When the (100) surface of Ac4Si2PO8Cl (P21/m) is calculated with band alignment in G0W0 (on r2SCAN's bands), the ionisation energy by G0W0 at the most stable face is 4.86 eV and the electron affinity by G0W0 is 1.21 eV.
When LaNb3O6 (P63/mcm) is calculated with r2SCAN, the mean surface energy of the equilibrium shape is 1.74 J/m², the share of the equilibrium shape on its main form of face is 38 %, the flatness of the equilibrium shape is 1.08, the elongation of the equilibrium shape is 1, the sphericity of the equilibrium shape is 0.94 and the formation energy of a 5 nm particle is -2.802 eV per atom.
When Ca2O7SbTa (Imma) is calculated with r2SCAN, the energy of formation is -2.83 eV/atom.
We ran r2SCAN on BiO6Y3 (R-3) and found that its density is 6.36 g/cm³, its energy above competing phases is 70 meV/atom and its cohesive energy is 6.33 eV/atom.